Relaxed structures from a DFT study of SiH2CH3 adsorbed on Si-terminated tetragonal MoSi2(112) precovered with 4.0 PF3 per nm²

They can include metastable forms and reference structures, such as a clean host or a free molecule. Learned potentials proposed many of the starting structures, and made any amorphous part.

A slab (CF15H5Mo24P5Si61), relaxed in rev-vdW-DF2 with the first 48 atoms held:
111
Lattice="12.8556 0 0 -3.222 9.6417 0 0 0 27.5" pbc="T T F"
Si 3.178 3.18 6
Si 9.606 3.18 6
Si -0.039 6.394 6
Si 6.389 6.394 6
Si 3.172 9.608 6
Si 9.6 9.608 6
Si 5.609 2.397 6.673
Si 12.036 2.397 6.673
Si 2.392 5.611 6.673
Si 8.82 5.611 6.673
Si -0.825 8.825 6.673
Si 5.603 8.825 6.673
Mo 1.581 1.583 7.321
Mo 8.009 1.583 7.321
Mo 4.793 4.797 7.321
Mo 11.22 4.797 7.321
Mo 1.576 8.011 7.321
Mo 8.004 8.011 7.321
Si 3.982 0.769 7.968
Si 10.41 0.769 7.968
Si 0.765 3.983 7.968
Si 7.193 3.983 7.968
Si 3.977 7.197 7.968
Si 10.404 7.197 7.968
Si 3.196 3.199 8.641
Si 9.624 3.199 8.641
Si -0.02 6.413 8.641
Si 6.407 6.413 8.641
Si 3.191 9.627 8.641
Si 9.619 9.627 8.641
Mo 5.597 2.385 9.289
Mo 12.024 2.385 9.289
Mo 2.38 5.599 9.289
Mo 8.808 5.599 9.289
Mo -0.836 8.813 9.289
Mo 5.591 8.813 9.289
Si 1.57 1.571 9.937
Si 7.997 1.571 9.937
Si 4.781 4.785 9.937
Si 11.209 4.785 9.937
Si 1.564 7.999 9.937
Si 7.992 7.999 9.937
Si 4 0.787 10.609
Si 10.428 0.787 10.609
Si 0.784 4.001 10.609
Si 7.212 4.001 10.609
Si 3.995 7.215 10.609
Si 10.423 7.215 10.609
Mo 3.203 3.154 11.263
Mo 6.418 6.369 11.277
Mo 9.621 9.581 11.266
Mo 6.38 0.009 11.356
Mo 9.592 3.224 11.362
Mo -0.052 6.439 11.362
Si 5.539 2.474 11.784
Si 8.758 5.684 11.786
Si -0.898 8.909 11.786
Si 2.419 5.553 11.938
Si 5.629 8.776 11.899
Si 12.065 2.341 11.957
Si 8.162 1.504 12.543
Si -1.467 4.72 12.545
Si 1.741 7.93 12.541
Si 8.008 7.982 12.743
Si 1.569 1.552 12.769
Si 4.789 4.768 12.755
Mo 10.47 0.726 13.114
Mo 0.851 3.955 13.121
Mo 4.062 7.173 13.121
Mo 4.006 0.808 13.322
Mo 7.227 4.014 13.326
Mo 10.424 7.245 13.322
Si 3.17 3.182 13.823
Si 6.37 6.381 13.831
Si 9.563 9.613 13.838
Si -0.207 8.261 13.949
Si 6.212 1.854 13.961
Si 9.445 5.054 13.957
Si 9.63 2.795 14.091
Si -0.018 6.005 14.129
Si 3.201 9.241 14.075
Si -0.366 2.221 14.636
Si 2.785 5.432 14.571
Si 6.019 8.625 14.566
P 3.737 0.918 15.66
P 6.98 4.117 15.666
P 10.203 7.335 15.665
F 2.345 1.289 16.316
F 5.592 4.494 16.321
F 8.81 7.682 16.334
F 4.606 1.928 16.531
F 7.87 5.102 16.535
F -1.793 8.351 16.53
F 7.269 2.836 16.569
F 10.534 6.065 16.561
F 0.826 9.291 16.569
Si 5.794 8.518 16.933
H 3.309 8.484 17.107
F 10.116 2.609 17.212
H 7.156 0.513 17.268
H 6.037 7.103 17.343
F 1.162 6.197 17.496
C 4.114 9.103 17.528
H 6.882 9.371 17.506
P 2.179 4.973 17.665
P 11.564 2.264 17.815
F -0.707 3.753 17.764
F 3.489 5.832 17.978
H 4.067 9.009 18.625
F 1.823 4.639 19.188
F 11.126 2.293 19.352

A slab (CF15H5Mo24P5Si61), relaxed in rev-vdW-DF2 with the first 48 atoms held:
111
Lattice="12.8556 0 0 -3.222 9.6417 0 0 0 27.5" pbc="T T F"
Si 3.178 3.18 6
Si 9.606 3.18 6
Si -0.039 6.394 6
Si 6.389 6.394 6
Si 3.172 9.608 6
Si 9.6 9.608 6
Si 5.609 2.397 6.673
Si 12.036 2.397 6.673
Si 2.392 5.611 6.673
Si 8.82 5.611 6.673
Si -0.825 8.825 6.673
Si 5.603 8.825 6.673
Mo 1.581 1.583 7.321
Mo 8.009 1.583 7.321
Mo 4.793 4.797 7.321
Mo 11.22 4.797 7.321
Mo 1.576 8.011 7.321
Mo 8.004 8.011 7.321
Si 3.982 0.769 7.968
Si 10.41 0.769 7.968
Si 0.765 3.983 7.968
Si 7.193 3.983 7.968
Si 3.977 7.197 7.968
Si 10.404 7.197 7.968
Si 3.196 3.199 8.641
Si 9.624 3.199 8.641
Si -0.02 6.413 8.641
Si 6.407 6.413 8.641
Si 3.191 9.627 8.641
Si 9.619 9.627 8.641
Mo 5.597 2.385 9.289
Mo 12.024 2.385 9.289
Mo 2.38 5.599 9.289
Mo 8.808 5.599 9.289
Mo -0.836 8.813 9.289
Mo 5.591 8.813 9.289
Si 1.57 1.571 9.937
Si 7.997 1.571 9.937
Si 4.781 4.785 9.937
Si 11.209 4.785 9.937
Si 1.564 7.999 9.937
Si 7.992 7.999 9.937
Si 4 0.787 10.609
Si 10.428 0.787 10.609
Si 0.784 4.001 10.609
Si 7.212 4.001 10.609
Si 3.995 7.215 10.609
Si 10.423 7.215 10.609
Mo 3.21 3.159 11.301
Mo 9.597 3.191 11.29
Mo -0.012 6.411 11.281
Mo 6.412 6.37 11.291
Mo 9.597 9.623 11.251
Mo 6.39 0.005 11.361
Si 5.552 2.458 11.806
Si 2.379 5.565 11.849
Si -0.922 8.905 11.8
Si -0.783 2.369 11.893
Si 8.818 5.616 11.89
Si 5.628 8.802 11.878
Si 1.72 7.915 12.518
Si 8.175 1.557 12.603
Si -1.592 4.779 12.583
Si 4.817 4.774 12.739
Si 8.047 7.981 12.697
Si 1.541 1.543 12.809
Mo 10.434 7.199 13.099
Mo 10.478 0.781 13.162
Mo 0.807 3.973 13.155
Mo 4.033 7.179 13.163
Mo 4.001 0.778 13.333
Mo 7.279 4.073 13.369
Si 6.401 6.414 13.841
Si 9.765 3.09 13.867
Si 3.158 3.15 13.869
Si -0.2 8.064 13.873
Si 9.625 9.471 13.884
Si 6.214 1.921 14.018
Si 3.163 9.295 14.024
Si 2.588 5.454 14.354
Si 5.934 8.696 14.376
Si 9.425 5.417 14.49
Si -0.389 5.806 14.451
Si -0.436 2.132 14.555
P 3.709 0.629 15.666
P 6.96 4.209 15.71
F 2.309 0.965 16.332
F 5.495 3.971 16.287
P 10.944 5.489 16.413
F 0.728 8.91 16.463
F 4.586 1.517 16.646
F 7.226 5.496 16.61
H 8.113 9.057 16.602
F 7.695 3.168 16.651
P 2.715 5.353 16.778
Si 12.11 1.785 16.894
F -1.904 7.009 16.889
H 10.817 2.45 17.238
H 9.788 9.117 17.196
F -0.688 4.941 17.337
F 3.655 8.892 17.335
C 8.799 9.587 17.282
F 4.047 5.934 17.376
F 1.708 6.345 17.447
P 5.244 8.769 17.433
F 9.882 4.976 17.516
F 8.78 0.667 17.636
H 0.354 2.415 17.68
F 2.529 4.092 17.691
H 8.445 9.446 18.316
F 5.328 8.331 18.961

A slab (CF15H5Mo24P5Si61), relaxed in rev-vdW-DF2 with the first 48 atoms held:
111
Lattice="12.8556 0 0 -3.222 9.6417 0 0 0 27.5" pbc="T T F"
Si 3.178 3.18 6
Si 9.606 3.18 6
Si -0.039 6.394 6
Si 6.389 6.394 6
Si 3.172 9.608 6
Si 9.6 9.608 6
Si 5.609 2.397 6.673
Si 12.036 2.397 6.673
Si 2.392 5.611 6.673
Si 8.82 5.611 6.673
Si -0.825 8.825 6.673
Si 5.603 8.825 6.673
Mo 1.581 1.583 7.321
Mo 8.009 1.583 7.321
Mo 4.793 4.797 7.321
Mo 11.22 4.797 7.321
Mo 1.576 8.011 7.321
Mo 8.004 8.011 7.321
Si 3.982 0.769 7.968
Si 10.41 0.769 7.968
Si 0.765 3.983 7.968
Si 7.193 3.983 7.968
Si 3.977 7.197 7.968
Si 10.404 7.197 7.968
Si 3.196 3.199 8.641
Si 9.624 3.199 8.641
Si -0.02 6.413 8.641
Si 6.407 6.413 8.641
Si 3.191 9.627 8.641
Si 9.619 9.627 8.641
Mo 5.597 2.385 9.289
Mo 12.024 2.385 9.289
Mo 2.38 5.599 9.289
Mo 8.808 5.599 9.289
Mo -0.836 8.813 9.289
Mo 5.591 8.813 9.289
Si 1.57 1.571 9.937
Si 7.997 1.571 9.937
Si 4.781 4.785 9.937
Si 11.209 4.785 9.937
Si 1.564 7.999 9.937
Si 7.992 7.999 9.937
Si 4 0.787 10.609
Si 10.428 0.787 10.609
Si 0.784 4.001 10.609
Si 7.212 4.001 10.609
Si 3.995 7.215 10.609
Si 10.423 7.215 10.609
Mo 3.219 3.156 11.303
Mo 6.411 6.368 11.291
Mo 9.618 9.58 11.277
Mo 6.381 0 11.361
Mo 9.589 3.219 11.37
Mo -0.057 6.441 11.366
Si 5.556 2.449 11.786
Si 2.401 5.573 11.84
Si 8.759 5.683 11.785
Si -0.9 8.907 11.789
Si 5.63 8.779 11.905
Si 12.058 2.329 11.975
Si -1.469 4.711 12.537
Si 1.724 7.94 12.546
Si 8.155 1.506 12.554
Si 4.829 4.768 12.681
Si 8.017 7.986 12.73
Si 1.559 1.553 12.774
Mo 10.457 0.715 13.132
Mo 0.855 3.965 13.121
Mo 4.037 7.165 13.131
Mo 4.022 0.804 13.344
Mo 7.229 4.027 13.335
Mo 10.427 7.25 13.331
Si 6.36 6.393 13.841
Si 3.148 3.141 13.866
Si 9.552 9.622 13.856
Si 6.217 1.884 13.992
Si 9.455 5.058 13.962
Si -0.213 8.276 13.964
Si 3.231 9.273 14.044
Si 9.643 2.798 14.1
Si -0.03 6.016 14.107
Si 2.744 5.419 14.361
Si 6.025 8.619 14.619
Si -0.333 2.227 14.702
P 3.791 0.9 15.679
P 7.013 4.144 15.668
P 10.226 7.341 15.668
F 5.617 4.483 16.336
F 2.412 1.278 16.368
F 8.849 7.689 16.357
F 4.676 1.907 16.545
F 7.867 5.169 16.53
F -1.753 8.354 16.529
F 7.349 2.886 16.584
F 10.577 6.071 16.569
F 0.895 9.275 16.592
P 2.24 5.244 16.746
H 4.636 6.988 16.818
Si 5.491 8.218 16.905
H 6.807 0.172 17.213
F 0.973 4.444 17.218
F 11.11 0.674 17.336
F 10.428 2.989 17.295
F 1.895 6.652 17.346
H 6.699 7.866 17.704
C 4.523 9.591 17.741
H 8.335 0.873 17.802
P 11.649 2.097 17.836
F 3.269 4.741 17.819
H 4.268 9.276 18.765
F 11.088 1.957 19.337

A slab (CF15H5Mo24P5Si61), relaxed in rev-vdW-DF2 with the first 48 atoms held:
111
Lattice="12.8556 0 0 -3.222 9.6417 0 0 0 27.5" pbc="T T F"
Si 3.178 3.18 6
Si 9.606 3.18 6
Si -0.039 6.394 6
Si 6.389 6.394 6
Si 3.172 9.608 6
Si 9.6 9.608 6
Si 5.609 2.397 6.673
Si 12.036 2.397 6.673
Si 2.392 5.611 6.673
Si 8.82 5.611 6.673
Si -0.825 8.825 6.673
Si 5.603 8.825 6.673
Mo 1.581 1.583 7.321
Mo 8.009 1.583 7.321
Mo 4.793 4.797 7.321
Mo 11.22 4.797 7.321
Mo 1.576 8.011 7.321
Mo 8.004 8.011 7.321
Si 3.982 0.769 7.968
Si 10.41 0.769 7.968
Si 0.765 3.983 7.968
Si 7.193 3.983 7.968
Si 3.977 7.197 7.968
Si 10.404 7.197 7.968
Si 3.196 3.199 8.641
Si 9.624 3.199 8.641
Si -0.02 6.413 8.641
Si 6.407 6.413 8.641
Si 3.191 9.627 8.641
Si 9.619 9.627 8.641
Mo 5.597 2.385 9.289
Mo 12.024 2.385 9.289
Mo 2.38 5.599 9.289
Mo 8.808 5.599 9.289
Mo -0.836 8.813 9.289
Mo 5.591 8.813 9.289
Si 1.57 1.571 9.937
Si 7.997 1.571 9.937
Si 4.781 4.785 9.937
Si 11.209 4.785 9.937
Si 1.564 7.999 9.937
Si 7.992 7.999 9.937
Si 4 0.787 10.609
Si 10.428 0.787 10.609
Si 0.784 4.001 10.609
Si 7.212 4.001 10.609
Si 3.995 7.215 10.609
Si 10.423 7.215 10.609
Mo 3.197 3.161 11.312
Mo 9.591 3.192 11.316
Mo -0.026 6.409 11.287
Mo 6.413 6.371 11.321
Mo 9.622 9.616 11.291
Mo 6.375 0.001 11.381
Si 12.034 2.392 11.836
Si 5.541 2.461 11.784
Si 2.396 5.6 11.823
Si 8.802 5.631 11.847
Si 5.608 8.796 11.843
Si -0.832 8.812 11.903
Si 8.169 1.53 12.569
Si -1.555 4.775 12.61
Si 1.599 1.56 12.654
Si 4.815 4.763 12.735
Si 1.558 7.969 12.659
Si 8.05 7.995 12.655
Mo -2.409 7.229 13.117
Mo 10.472 0.773 13.168
Mo 0.794 3.999 13.153
Mo 4.02 7.183 13.165
Mo 3.966 0.778 13.401
Mo 7.271 4.058 13.357
Si 9.713 3.038 13.92
Si 3.133 3.168 13.881
Si 0.008 6.333 13.879
Si 6.349 6.378 13.886
Si 9.607 9.494 13.902
Si 6.225 1.883 13.962
Si 3.122 9.257 14.069
Si -0.428 2.156 14.336
Si 9.452 5.366 14.252
Si 2.607 5.476 14.337
Si 5.922 8.657 14.376
Si -0.758 8.503 14.599
P 3.936 0.997 15.729
P 7.136 4.132 15.704
F 5.784 4.495 16.446
F 2.6 1.339 16.537
F 4.799 2.12 16.47
F 7.518 2.861 16.59
F 8.029 5.15 16.574
P 11.829 2.025 16.674
P 2.177 5.268 16.691
H -1.609 6.451 16.705
P 5.667 8.182 16.664
H 9.825 8.418 16.745
F 1.254 9.481 16.694
Si -1.6 7.953 16.789
F 11.136 3.345 17.176
F 0.84 4.594 17.178
F 4.789 6.993 17.211
F 10.82 0.977 17.284
F 1.995 6.67 17.38
F 6.967 7.933 17.511
F 5.03 9.35 17.504
F 3.173 4.602 17.706
F 0.111 1.91 17.759
C -0.889 8.453 18.458
H 0.145 8.111 18.589
H -0.922 9.538 18.617
H -1.511 7.974 19.232

A slab (CF15H5Mo24P5Si61), relaxed in rev-vdW-DF2 with the first 48 atoms held:
111
Lattice="12.8556 0 0 -3.222 9.6417 0 0 0 27.5" pbc="T T F"
Si 3.178 3.18 6
Si 9.606 3.18 6
Si -0.039 6.394 6
Si 6.389 6.394 6
Si 3.172 9.608 6
Si 9.6 9.608 6
Si 5.609 2.397 6.673
Si 12.036 2.397 6.673
Si 2.392 5.611 6.673
Si 8.82 5.611 6.673
Si -0.825 8.825 6.673
Si 5.603 8.825 6.673
Mo 1.581 1.583 7.321
Mo 8.009 1.583 7.321
Mo 4.793 4.797 7.321
Mo 11.22 4.797 7.321
Mo 1.576 8.011 7.321
Mo 8.004 8.011 7.321
Si 3.982 0.769 7.968
Si 10.41 0.769 7.968
Si 0.765 3.983 7.968
Si 7.193 3.983 7.968
Si 3.977 7.197 7.968
Si 10.404 7.197 7.968
Si 3.196 3.199 8.641
Si 9.624 3.199 8.641
Si -0.02 6.413 8.641
Si 6.407 6.413 8.641
Si 3.191 9.627 8.641
Si 9.619 9.627 8.641
Mo 5.597 2.385 9.289
Mo 12.024 2.385 9.289
Mo 2.38 5.599 9.289
Mo 8.808 5.599 9.289
Mo -0.836 8.813 9.289
Mo 5.591 8.813 9.289
Si 1.57 1.571 9.937
Si 7.997 1.571 9.937
Si 4.781 4.785 9.937
Si 11.209 4.785 9.937
Si 1.564 7.999 9.937
Si 7.992 7.999 9.937
Si 4 0.787 10.609
Si 10.428 0.787 10.609
Si 0.784 4.001 10.609
Si 7.212 4.001 10.609
Si 3.995 7.215 10.609
Si 10.423 7.215 10.609
Mo 6.398 0.014 11.334
Mo 3.189 3.167 11.258
Mo 9.599 3.217 11.342
Mo 6.408 6.359 11.279
Mo 9.626 9.581 11.283
Mo -0.043 6.45 11.374
Si 5.527 2.469 11.842
Si 8.746 5.656 11.786
Si -0.879 8.908 11.78
Si 12.064 2.36 11.892
Si 2.408 5.598 11.929
Si 5.609 8.774 11.908
Si 8.182 1.5 12.495
Si -1.489 4.728 12.555
Si 1.8 8.022 12.641
Si 1.567 1.563 12.738
Si 8.017 7.966 12.713
Si 4.793 4.771 12.772
Mo 10.501 0.738 13.106
Mo 0.826 3.953 13.118
Mo 4.079 7.196 13.176
Mo 3.938 0.83 13.275
Mo 7.205 3.937 13.327
Mo 10.431 7.222 13.335
Si 3.155 3.183 13.813
Si 6.435 6.372 13.85
Si 9.569 9.581 13.849
Si 6.293 1.404 13.89
Si -0.201 8.273 13.947
Si 9.614 2.802 14.046
Si 9.394 5.055 13.965
Si -0.015 6.023 14.087
Si -0.422 2.194 14.53
Si 2.746 5.432 14.511
Si 5.995 8.671 14.45
Si 3.485 8.899 14.898
P 3.694 0.974 15.609
P 6.876 4.005 15.661
P 10.207 7.269 15.677
F 2.271 1.285 16.253
F 5.522 4.497 16.317
F 8.802 7.563 16.343
F 4.49 2.023 16.494
F 7.828 4.944 16.528
F 7.092 2.723 16.575
F 10.566 5.989 16.554
F -1.808 8.286 16.561
F 0.803 9.367 16.55
P 4.794 9.07 16.776
Si -0.798 2.452 16.858
H 10.726 3.137 16.95
F 8.919 0.692 17.089
H 0.235 3.422 17.341
F 1.018 6.187 17.324
F 5.612 7.89 17.436
H 11.456 0.109 17.472
P 2.244 5.178 17.54
F 3.373 6.277 17.796
C 12.102 0.889 17.891
H 0.271 0.499 17.96
F 3.823 9.302 18.015
H 11.748 1.119 18.908
F 1.953 4.866 19.083

A slab (F15Mo24P5Si60), relaxed in rev-vdW-DF2 with the first 48 atoms held:
104
Lattice="12.8556 0 0 -3.222 9.6417 0 0 0 27.5" pbc="T T F"
Si 3.178 3.18 6
Si 9.606 3.18 6
Si -0.039 6.394 6
Si 6.389 6.394 6
Si 3.172 9.608 6
Si 9.6 9.608 6
Si 5.609 2.397 6.673
Si 12.036 2.397 6.673
Si 2.392 5.611 6.673
Si 8.82 5.611 6.673
Si -0.825 8.825 6.673
Si 5.603 8.825 6.673
Mo 1.581 1.583 7.321
Mo 8.009 1.583 7.321
Mo 4.793 4.797 7.321
Mo 11.22 4.797 7.321
Mo 1.576 8.011 7.321
Mo 8.004 8.011 7.321
Si 3.982 0.769 7.968
Si 10.41 0.769 7.968
Si 0.765 3.983 7.968
Si 7.193 3.983 7.968
Si 3.977 7.197 7.968
Si 10.404 7.197 7.968
Si 3.196 3.199 8.641
Si 9.624 3.199 8.641
Si -0.02 6.413 8.641
Si 6.407 6.413 8.641
Si 3.191 9.627 8.641
Si 9.619 9.627 8.641
Mo 5.597 2.385 9.289
Mo 12.024 2.385 9.289
Mo 2.38 5.599 9.289
Mo 8.808 5.599 9.289
Mo -0.836 8.813 9.289
Mo 5.591 8.813 9.289
Si 1.57 1.571 9.937
Si 7.997 1.571 9.937
Si 4.781 4.785 9.937
Si 11.209 4.785 9.937
Si 1.564 7.999 9.937
Si 7.992 7.999 9.937
Si 4 0.787 10.609
Si 10.428 0.787 10.609
Si 0.784 4.001 10.609
Si 7.212 4.001 10.609
Si 3.995 7.215 10.609
Si 10.423 7.215 10.609
Mo 6.398 0.018 11.335
Mo 3.186 3.17 11.254
Mo 9.601 3.217 11.349
Mo 6.41 6.36 11.277
Mo 9.618 9.58 11.259
Mo -0.043 6.445 11.365
Si 5.529 2.471 11.84
Si 8.747 5.658 11.785
Si -0.886 8.915 11.775
Si 12.067 2.354 11.923
Si 2.408 5.593 11.938
Si 5.609 8.775 11.91
Si 8.183 1.502 12.499
Si -1.485 4.732 12.562
Si 1.792 8.021 12.641
Si 8.017 7.968 12.718
Si 1.56 1.557 12.753
Si 4.792 4.775 12.774
Mo 10.5 0.737 13.118
Mo 0.834 3.967 13.124
Mo 4.073 7.191 13.164
Mo 3.941 0.834 13.272
Mo 7.207 3.939 13.326
Mo 10.428 7.232 13.328
Si 3.175 3.198 13.805
Si 6.425 6.37 13.848
Si 9.591 9.602 13.828
Si 6.29 1.411 13.893
Si -0.217 8.297 13.948
Si 9.398 5.061 13.965
Si 9.61 2.806 14.071
Si 0.009 6.055 14.061
Si -0.432 2.233 14.533
Si 5.978 8.666 14.452
Si 2.725 5.432 14.55
Si 3.494 8.903 14.88
P 3.695 0.973 15.61
P 6.888 3.997 15.664
P 10.176 7.312 15.676
F 2.28 1.289 16.251
F 5.53 4.462 16.326
F 8.767 7.63 16.322
F 4.508 2.008 16.496
F 7.828 4.952 16.526
F 0.804 9.354 16.535
F 7.138 2.713 16.569
F 10.516 6.037 16.561
F -1.843 8.334 16.552
P 4.692 8.933 16.825
F 8.906 0.432 17.282
F 0.719 5.873 17.316
F 5.372 7.619 17.366
P 1.885 4.79 17.506
F 3.026 5.792 17.997
F 3.687 9.13 18.036
F 1.437 4.293 18.958
